Computed values

1. MgZn3Hg2S6 in P1, #1: MACE-MPA-0 (machine-learned potential) bulk modulus 61 GPa
2. YZn3Al2 in Cmmm, #65, same cell size and shape as YCu3Al2: PBEsol density of states within about 0.2 eV of the Fermi level 0.416 states/eV per atom
3. Sr5Bi2OTe in P4/mmm, #123: r2SCAN hole mass (harmonic mean over directions) 0.220 m_e, shear modulus (Hill average) 25.27 GPa, Young's modulus (Hill average) 62.31 GPa, elastic constant C11 80.28 GPa, elastic constant C12 20.09 GPa
4. Ta15Ru in Pm-3m, #221, P = 5 GPa: PBEsol density of states within about 0.4 eV of the Fermi level 1.121 states/eV per atom
5. AgCdF3 in Pm-3m: LDA calculated band gap 0.54 eV
6. CsAlTe2 in Immm: PBEsol hole mass (harmonic mean over directions) 0.690 m_e
7. Rb2CaSe2O8 in R-3m, #166: HSE06 formation energy -1.57 eV/atom
8. Mg2SiS4 in P-3m1, +1% uniaxial strain along [11-20]: PET-OMat-S+D3(BJ) (machine-learned potential) volume 19.5 Å³/atom